Calculated properties

Task: estimate the HSE06 result for Ni4(PO4)3 [I-42d].
Answer: theoretical VBM–CBM gap 0.00 eV

Task: estimate the HSE06 result for Zn2CoF6 [R3].
Answer: theoretical VBM–CBM gap 4.47 eV

Q: What does r²SCAN give for Ca4Sn5Ge2 [P2/m, No. 10]?
A: The theoretical VBM–CBM gap is 0.00 eV.

Q: What does HSE06 give for Zn3B7O13F [R3c]?
A: The theoretical VBM–CBM gap is 6.37 eV.

Q: What does HSE06 give for Tl3NpF8 [Pm-3m, No. 221]?
A: The theoretical VBM–CBM gap is 2.14 eV.

Q: What does HSE06 give for Na2PdP2O7 [C2/c, No. 15]?
A: The theoretical VBM–CBM gap is 3.70 eV.

Q: What does HSE06 give for Mg3TeO6 (magnesium orthotellurate) [R3, No. 146]?
A: The theoretical VBM–CBM gap is 5.04 eV.

Q: What does HSE06 give for SrMnF4 [I4/mcm, No. 140]?
A: The theoretical VBM–CBM gap is 5.08 eV.

Task: estimate the HSE06 result for AgBi2InS5 [Cmc21].
Answer: theoretical VBM–CBM gap 1.86 eV

Task: estimate the HSE06 result for Ca2C2I [P-1, No. 2].
Answer: theoretical VBM–CBM gap 0.00 eV

Q: What does r²SCAN give for Fe6CoPt [R-3m, No. 166]?
A: The theoretical VBM–CBM gap is 0.00 eV.

Task: estimate the HSE06 result for Ba2AlRuO6 [R-3m, No. 166].
Answer: theoretical VBM–CBM gap 2.60 eV

Task: estimate the r²SCAN result for Ba5Dy8Zn4O21 [I4/m, No. 87] (remark: 4f levels left out).
Answer: theoretical VBM–CBM gap 3.83 eV

Q: What does HSE06 give for KBCF6 [P2_1/c, No. 14]?
A: The theoretical VBM–CBM gap is 9.19 eV.

Q: What does HSE06 give for C18H22N2O10 [P-1, No. 2]?
A: The theoretical VBM–CBM gap is 3.19 eV.

Q: What does HSE06 give for TlCl3 (thallium(III) chloride) [C2/m, No. 12]?
A: The theoretical VBM–CBM gap is 3.31 eV.

Task: estimate the HSE06 result for Sr5Pa5O18 [P-1, No. 2].
Answer: theoretical VBM–CBM gap 0.42 eV

Q: What does HSE06 give for half-Heusler TaCoSn [F-43m]?
A: The theoretical VBM–CBM gap is 1.53 eV.

Q: What does HSE06 give for NaCuNpSe3 [Cmcm, No. 63]?
A: The theoretical VBM–CBM gap is 1.76 eV.

Q: What does GW (G0W0@r²SCAN) give for SnIrS [P2_1/c, No. 14]?
A: The theoretical VBM–CBM gap is 0.63 eV.

Task: estimate the HSE06 result for C16H8Cl2N2O2S2 [P-1, No. 2].
Answer: theoretical VBM–CBM gap 1.77 eV

Task: estimate the r²SCAN+rVV10 result for CsPTeSe3 [C2/m, No. 12].
Answer: theoretical VBM–CBM gap 0.28 eV

Task: estimate the r²SCAN+rVV10 result for AgPoBr4 [Cccm, No. 66].
Answer: theoretical VBM–CBM gap 0.00 eV

Q: What does HSE06 give for Fr2LiMn3F12 [R-3, No. 148]?
A: The theoretical VBM–CBM gap is 3.62 eV.